First-principles data

cubic Au2GdMg (space group Fm-3m, cubic) by r2SCAN -> volume 21.0 Å³ per atom
tetragonal Fe2HfPd9 (space group P4/mmm, tetragonal) by PBEsol -> volume 14.5 Å³ per atom